DFT results

Crystal	Case	Functional	Remark	Result
inward diffusion of O at the Al-terminated NiAl(100) surface	1.5 O atoms/nm², from its most stable site up to 2.15 Å deep to that 2.15 to 4.3 Å deep	rev-vdW-DF2 + harmonic transition-state theory	not checked against measurements	log₁₀ rate constant (s⁻¹) at 200 °C 6.5; log₁₀ rate constant (s⁻¹) at 300 °C 7.6; log₁₀ rate constant (s⁻¹) at 400 °C 8.4
aqueous-phase reaction of H3PO4 with SiH3–NHSiH3 (hydrogen-rich nitride or polysilazane cluster model) that breaks the Si–N bond	explicit solvation by 3 further H2O, 1 mol dm⁻³ etchant, by an associative mechanism	PBE0-D3(BJ)/SMD//B3LYP-D4	this method missed its lab check	free energy of the pre-reaction complex with respect to the isolated reactants at 25 °C 25.0 kJ mol⁻¹; ΔG(separated reactants → intermediate adduct) at 25 °C -1.9 kJ mol⁻¹; Gibbs energy of the Si–N cleavage transition state (TS2) at 25 °C measured from the reactants at infinite separation 12.8 kJ mol⁻¹; G(product complex) − G(separated reactants) at 25 °C -30.9 kJ mol⁻¹